Computed values

Crystal  Space group  Method  Mass density [g cm⁻³]  Energy relative to competing phases [meV/atom]  Cohesive energy per atom [eV per atom]  Density of states at the Fermi level [per eV per atom]
antiperovskite AlCe$_{3}$N  Pm$\bar{3}$m, no. 221  r2SCAN  6.39  -25  4.94  0.87